When the gas-phase ion-pair formation e⁻ + RhMeCl → RhCl⁻ + CH3⁺ + e⁻ is calculated with B2GP-PLYP-D3(BJ)//ωB97X-D3(BJ) (remark: not checked against measurements), the thermodynamic energy threshold E_thr at 0 K is 10.51 eV.
We ran B2GP-PLYP-D3(BJ)//ωB97X-D3(BJ) on the gas-phase dissociative ionization e⁻ + BMeF2 → BMeF + F⁺ + 2 e⁻ (remark: not checked against measurements) and found that its thermodynamic energy threshold E_thr at 0 K is 24.71 eV.
We ran PBE0-D3(BJ)//ωB97X-D3(BJ) on the gas-phase ion-pair formation e⁻ + NHiPr → MeCH=NH⁺ + CH3⁻ + e⁻ (parent molecule: isopropylaminyl radical) (remark: not checked against measurements) and found that its thermodynamic energy threshold E_thr at 0 K is 10.15 eV.
We ran PBE0-D3(BJ)//ωB97X-D3(BJ) on the gas-phase dissociative electron attachment e⁻ + NEt3 → CH3CHN(CH2CH3)2⁻ + H (parent molecule: triethylamine) (remark: not checked against measurements) and found that its thermodynamic energy threshold E_thr at 0 K is 4.01 eV.
When dissociative electron ionisation of an isolated MoFCl₂ molecule into MoFCl⁺, atomic chlorine and 2 outgoing electrons is calculated with B2GP-PLYP-D3(BJ)//ωB97X-D3(BJ) (remark: not checked against measurements), the thermodynamic energy threshold E_thr at 0 K is 12.75 eV.
We ran ωB97M-V//ωB97X-D3(BJ) on the gas-phase dissociative ionization e⁻ + HCOCl → HCO⁺ + Cl + 2 e⁻ (remark: not checked against measurements) and found that its thermodynamic energy threshold E_thr at 0 K is 11.74 eV.
We ran ωB97M-V//ωB97X-D3(BJ) on the electron-impact fragmentation of Co(O)H₂ gas into a rearranged Co(O)H⁺ cation and the atomic anion H⁻ (remark: not checked against measurements; unsure, as CCSD(T) disagrees; a species has a lower, rearranged form; the neutral has a lower form) and found that its thermodynamic energy threshold E_thr at 0 K is 7.00 eV.
When the gas-phase ion-pair process e⁻ + ZnH(NH₂) → ZnH⁺ + NH₂⁻ + e⁻ is calculated with PBE0-D3(BJ)//ωB97X-D3(BJ) (remark: not checked against measurements), the thermodynamic energy threshold E_thr at 0 K is 10.86 eV.
When the gas-phase ion-pair formation e⁻ + GaCl(OiPr) → Ga(OiPr)⁺ + Cl⁻ + e⁻ is calculated with CCSD(T)//ωB97X-D3(BJ) (remark: not checked against measurements), the thermodynamic energy threshold E_thr at 0 K is 7.54 eV.
When dissociative electron ionisation of an isolated MoO₂H₂ molecule into Mo(O)H₂⁺, atomic oxygen and 2 outgoing electrons is calculated with r2SCAN-D4//ωB97X-D3(BJ) (remark: not checked against measurements), the thermodynamic energy threshold E_thr at 0 K is 15.07 eV.
When the gas-phase dissociative ionization e⁻ + Mo(NtBu)2(NH2)2 → Mo(NtBu)2(NH2)⁺ + NH2 + 2 e⁻ is calculated with r2SCAN-D4//ωB97X-D3(BJ) (remark: not checked against measurements), the thermodynamic energy threshold E_thr at 0 K is 10.03 eV.
We ran B2GP-PLYP-D3(BJ)//ωB97X-D3(BJ) on the gas-phase ion-pair formation e⁻ + BCl2(Me-amd) → BCl(Me-amd)⁺ + Cl⁻ + e⁻ (Me-amd: N,N'-dimethylacetamidinato) (remark: not checked against measurements) and found that its thermodynamic energy threshold E_thr at 0 K is 6.29 eV.
When the ionizing collision of an electron with a free CF₃CHO molecule producing CF₃CO + H⁺ + 2e (parent molecule: trifluoroacetaldehyde) is calculated with CCSD(T)//ωB97X-D3(BJ), the thermodynamic energy threshold E_thr at 0 K is 17.52 eV.
When dissociative electron attachment to gas-phase LaHCl₂ yielding H⁻ and LaCl₂ is calculated with B2GP-PLYP-D3(BJ)//ωB97X-D3(BJ) (remark: not checked against measurements), the thermodynamic energy threshold E_thr at 0 K is 2.22 eV.
We ran PBE0-D3(BJ)//ωB97X-D3(BJ) on the gas-phase dissociative ionization e⁻ + SH(NEt2) → SH⁺ + NEt2 + 2 e⁻ (remark: not checked against measurements) and found that its thermodynamic energy threshold E_thr at 0 K is 12.77 eV.
When the gas-phase dissociative electron attachment e⁻ + HNiPr2 → NHiPr + iPr⁻ (parent molecule: diisopropylamine) is calculated with r2SCAN-D4//ωB97X-D3(BJ) (remark: not checked against measurements), the thermodynamic energy threshold E_thr at 0 K is 3.42 eV.
When dissociative electron ionisation of an isolated ReO₂Br molecule into ReO₂⁺, atomic bromine and 2 outgoing electrons is calculated with B2GP-PLYP-D3(BJ)//ωB97X-D3(BJ) (remark: not checked against measurements; a ground state's spin is unsure), the thermodynamic energy threshold E_thr at 0 K is 13.34 eV.
We ran B2GP-PLYP-D3(BJ)//ωB97X-D3(BJ) on the ionizing collision of an electron with a free TiCl₄ molecule producing TiCl₃ + Cl⁺ + 2e (remark: not checked against measurements) and found that its thermodynamic energy threshold E_thr at 0 K is 16.90 eV.
We ran B2GP-PLYP-D3(BJ)//ωB97X-D3(BJ) on the gas-phase dissociative ionization e⁻ + InMe(Me-amd) → In(Me-amd) + CH3⁺ + 2 e⁻ (Me-amd: N,N'-dimethylacetamidinato) (remark: not checked against measurements) and found that its thermodynamic energy threshold E_thr at 0 K is 10.57 eV.
We ran B2GP-PLYP-D3(BJ)//ωB97X-D3(BJ) on dissociative electron attachment to gas-phase Re(O)H yielding O⁻ and ReH (remark: not checked against measurements; includes a large, rough spin-orbit shift; a ground state's spin is unsure) and found that its thermodynamic energy threshold E_thr at 0 K is 5.20 eV.
When dissociative electron attachment to gas-phase HfF₃Cl yielding Cl⁻ and HfF₃ is calculated with PBE0-D3(BJ)//ωB97X-D3(BJ) (remark: not checked against measurements), the thermodynamic energy threshold E_thr at 0 K is 1.71 eV.
We ran PBE0-D3(BJ)//ωB97X-D3(BJ) on dissociative electron ionisation of an isolated RuCl₃Br molecule into RuCl₃⁺, atomic bromine and 2 outgoing electrons (remark: not checked against measurements; a ground state's spin is unsure) and found that its thermodynamic energy threshold E_thr at 0 K is 11.47 eV.
When the gas-phase dissociative electron attachment e⁻ + Ir(CO)(CNMe) → Ir(CO)⁻ + CNMe (CNMe: methyl isocyanide) is calculated with PBE0-D3(BJ)//ωB97X-D3(BJ) (remark: not checked against measurements; includes a large, rough spin-orbit shift), the thermodynamic energy threshold E_thr at 0 K is 1.28 eV.
When the gas-phase dissociative electron attachment e⁻ + MoO2(OiPr) → MoO(OiPr)⁻ + O is calculated with r2SCAN-D4//ωB97X-D3(BJ) (remark: not checked against measurements), the thermodynamic energy threshold E_thr at 0 K is 5.85 eV.